Simulation summary

luzonite Ga<sub>0.75</sub>Al<sub>0.25</sub>As by r²SCAN+rVV10 => cell volume per atom 22.6 Å³/atom